Simulation summary

Crystal	System	Functional	Remark	Principal HFCC A(⁷⁵As), smallest in magnitude [MHz]	⁷⁵As A-tensor principal value (second largest in magnitude) [MHz]	⁷⁵As hyperfine principal component Azz (largest in magnitude) [MHz]
cubic gallium arsenide	vacancy-Ga pair (V(As)–Ga(As)), charge 0, spin 1/2, about C1 symmetry, nucleus: As with 4 Ga at 2.40 to 2.51 Å, 3.8 Å from the atom with the most spin	HSE06	the isotropic part lacks core polarization; in a test radical the isotropic part was over 25% off the all-electron value	60.8	62.7	120